Computed values

Crystal	System	Functional	Remark	Result
bare a-InGaZnO₄	surface Ga atom (bonded to 4 O, and to I of the adsorbate; 1.8 Å below the adsorbate-free surface's top heavy atom) beside intact adsorbed SiH2I2, adsorbed at an areal density of 0.86/nm²	PBEsol ΔSCF on r2SCAN+rVV10 geometries	its lab check passed, but had no case like this; one small patch, and a learned potential made the glass; its calibration, in a metal, may not carry over; at best metastable, as a reacted form is lower	EB(Ga 2p3/2) (adsorbate-free surface E_vac = 0, calibrated to one experimental line) 1122.62 eV
hydroxylated α-Al₂O₃(0001) surface with 15.3 bridging OH groups per nm²	Ga atom (bonded to 3 C, and to O of the surface) of intact adsorbed GaEt3, adsorbed at an areal density of 0.73/nm²	HSE06 ΔSCF on r2SCAN+rVV10 geometries	its lab check passed, but had no case like this; its calibration, in a metal, may not carry over	EB(Ga 2p3/2) (adsorbate-free surface E_vac = 0, calibrated to one experimental line) 1120.68 eV
bare GaN(10-10)	surface Ga atom (bonded to 4 N, and to Mo of the adsorbate; 1.2 Å below the adsorbate-free surface's top heavy atom) beside the adsorbed product of the step MoO2Cl2 → MoO2Cl* + Cl*, coverage 1.01 per nm²	PBEsol ΔSCF on r2SCAN+rVV10 geometries	its lab check passed, but had no case like this; its calibration, in a metal, may not carry over; the product may have lower forms	EB(Ga 2p3/2) (adsorbate-free surface E_vac = 0, calibrated to one experimental line) 1121.99 eV
fluorinated β-Ga2O3(010), with 2.9 terminal F and 8.7 bridging F per nm²	-	HSE06 ΔSCF on r2SCAN+rVV10 geometries	its lab check passed, but had no case like this; the surface is metastable, as it has a lower form; its calibration, in a metal, may not carry over	BE(Ga 2p3/2) relative to E_vac for interior atoms ~5 Å beneath the surface (single-line experimental calibration) 1124.79 eV